Computed values

We ran GGA-PBEsol on the (001) surface of rutile VO2 (P42/mnm) (4.2 Å film) and found that its near-Fermi-level density of states (DOS, window half-width ≈ 0.2 eV) is 0.363 states/eV per atom, its DOS spin polarization near E_F is 97.69 % and its maximum site-projected spin moment is 0.577 μ_B.
We ran LDA on a sheet of SnCuO2 (No. 99) (3-layer stack) (remark: doubtful) and found that its WF is 4.85 eV.
When ordered Hf0.75Zr0.25N (No. 139) is calculated with GGA-PBE, the near-Fermi-level density of states (DOS, window half-width ≈ 0.4 eV) is 0.317 states/eV per atom.
We ran HSE on a sheet of ordered Hf0.5Zr0.5SSe and found that its computed E_gap is 1.42 eV.
We ran HSE on a neutral native cadmium interstitial in ordered CdTe0.75Se0.25 (No. 215) (32-atom host supercell) and found that its computed largest gap near E_F is 1.027 eV, its computed gap between the highest occupied and lowest unoccupied levels is 0.000 eV and its maximum site-projected spin moment is 0.000 μ_B.
We ran r²SCAN on Ge2Sb2Te5(010) surface (No. 8) (film thickness 9.0 Å) and found that its mean NN distance is 2.783 Å, its distance between the top and bottom atomic planes of the slab is 6.481 Å and its shortest interatomic distance is 2.639 Å.
We ran GGA-PBE on NiCoGe2Si2 (No. 160) and found that its near-Fermi-level density of states (DOS, window half-width ≈ 0.2 eV) is 0.207 states/eV per atom.
We ran GGA-PBE on substitutional nitrogen on the oxygen site (site 2 of 10) in VNbTa2O10 (No. 6) (10% N doping) (remark: doubtful: the moment doesn't fit the electron count, so bands are partly filled on this k-mesh) and found that its total spin moment m_s of the cell is 0.898 μ_B and its maximum site-projected spin moment is 0.526 μ_B.
When ordered Al0.75In0.25N (No. 156) is calculated with RPBE (remark: doubtful: the cell and its end members may not have kept one structure), the alloy formation enthalpy from the P63mc parent compounds AlN and InN is 95.68 meV/atom.
We ran GGA-PBEsol on Ga5AlP3As3 (No. 8) and found that its calculated Vickers hardness (empirical relation) is 7.074 GPa, its longitudinal wave speed c_L in a polycrystal is 5.577 km s⁻¹, its polycrystalline transverse sound velocity is 3.232 km s⁻¹ and its Debye temperature (elastic) is 384.7 K.
We ran PBE+D3(BJ) on a neutral tungsten vacancy in WTaS4 (No. 187) (24-atom host supercell) and found that its near-Fermi-level density of states (DOS, window half-width ≈ 0.4 eV) is 0.633 states/eV per atom.
We ran AM05 on substitutional bromine on the oxygen site (site 2 of 3) in Zr2LaNaO6 (No. 44) (1 out of 18) (remark: doubtful: it includes the strain energy of another functional's geometry) and found that its substitution energy E_sub is 4.66 eV.